Within r2SCAN, NaSr2WO6 (P2_1/c) is found to have a states at the Fermi level per eV per atom of its element (Sr 4d) of 0.018, a states at the Fermi level per eV per atom of its element (W 5d) of 0.006 and a states at the Fermi level per eV per atom of its element (O 2p) of 0.24.
CaPd3Sb (Imma) was studied in r2SCAN, where its states at the Fermi level per eV per atom of its element (Ca 3d) equals 0.14, its states at the Fermi level per eV per atom of its element (Pd 4d) equals 0.16, its states at the Fermi level per eV per atom of its element (Sb 5s) equals 0.042 and its states at the Fermi level per eV per atom of its element (Sb 5p) equals 0.31.